Computed values

[r2SCAN] Zr3AuAl3 [Cmcm], Mössbauer signal from 197Au nuclei: ΔEQ(Au) = -0.70 mm/s, electric field gradient Vzz at Au = -6.51 ×10²¹ V/m², gold electric field gradient (EFG) asymmetry parameter = 0.29
[r2SCAN] CsCl-type VRu: spin wave stiffness D = 1560 meV Å², A_exch = 19 pJ/m
[r2SCAN with spin–orbit coupling] ZrAl8C7 [R-3m], electron transport (remark: The undoped crystal's own electrons and holes change the coefficient by 10 μV/K or more up to 10²⁰ per cm³ at 300 K, up to 10²⁰ at 600 K and up to 10²⁰ at 900 K, and the second set's often at heavier doping and lower temperature too. Those values hang on the overlap, and on giving electrons and holes the same relaxation time. r2SCAN can close a real gap. HSE06 gives these bands a gap of 0.30 eV): maximum PF/τ at 300 K = 8.0 ×10¹⁰ W/(m K² s), maximum PF/τ at 600 K = 15 ×10¹⁰ W/(m K² s), maximum PF/τ at 900 K = 20 ×10¹⁰ W/(m K² s)
[r2SCAN+U shifted to the HSE06 gap] Mn3SiS2F6 [C2]: computed E_onset − Eg = 0.28 eV
[r2SCAN with HSE06 band edges] ilmenite-type CuVO3 [R-3], vanadium on the Cu site, in the growth that favours it most (remark: further charges may be stable): formation energy E_f of the defect with charge +4 for a Fermi level at the top of the valence band = -2.00 eV, formation energy E_f of the defect with charge +2 for a Fermi level at the top of the valence band = -0.92 eV, formation energy E_f of the defect with charge +1 for a Fermi level at the top of the valence band = 0.07 eV, formation energy E_f of the defect with charge 0 for a Fermi level at the top of the valence band = 1.17 eV
[r2SCAN with spin–orbit coupling] GaVSe3 [P21/m]: μ_orb of V (spins ∥ [−0.47 0 1]) = -0.015 Bohr magnetons
[r2SCAN] CuAu6Zn8 [R-3], Mössbauer signal from 197Au nuclei: ΔEQ(Au) = -0.61 mm/s, electric field gradient Vzz at Au = -5.59 ×10²¹ V/m², gold electric field gradient (EFG) asymmetry parameter = 0.46
[r2SCAN] ErOsB4 [Pbam], 189Os Mössbauer spectrum: electric quadrupole interaction parameter eQV_zz for osmium = 4.79 mm/s, electric field gradient Vzz at Os = 6.72 ×10²¹ V/m², osmium electric field gradient (EFG) asymmetry parameter = 0.57